According to optPBE-vdW, C3 Ta2 Ti2 (space group R3m, no. 160) has a computed band gap of 0.0 eV.
At the r2SCAN+SOC level, Mo6 Ta4 Ti1 Zr1 (space group C2/m, no. 12) shows a volume of 17 Å³/atom.
At the DFT (PBEsol) level, AlB2 (space group P6/mmm) (+0.5% uniaxial strain along [0001]) shows a density of states within about 0.2 eV of the Fermi level of 0.125 states/eV per atom, an energy relative to the unstrained cell of 0.321 meV/atom and a uniaxial stress, positive in tension of 2.199 GPa.
At the PBEsol+SOC level, K2H2S (space group C2/c) shows an elastic Debye temperature of 268.9 K.
At the DFT (PBEsol) level, Cd1 Hg1 Mg2 Te6 Zn2 (space group P2, no. 3) shows a volume of 28 Å³/atom.
At the HSE06 hybrid DFT level, C1 Ge1 Si2 (space group Pmn2_1, no. 31) (uniaxial [010] strain of +2.4%, laterally clamped) shows a density of states within about 0.2 eV of the Fermi level of 0.142 states/eV per atom.
At the r2SCAN meta-GGA level, Ag3 S4 Ti1 Tl1 (space group P-43m, no. 215) shows an electron effective mass of 1.28 m_e.
According to LDA+SOC, L12 Fe3Ge has a magnetic moment of 1.6 μB/atom. When it is measured, the saturation moment per atom is 1.65 μB (cubic L1_2 (ε1), 0 K).